PBEsol predicts that YRu2AlSi in I4mm, no. 107 has a calculated band gap E_g of 0.00 eV.

PBEsol+D3(BJ) gives CsKLi2Te2 in P-3m1, no. 164 a directionally averaged hole effective mass (harmonic mean) of 0.559 mₑ.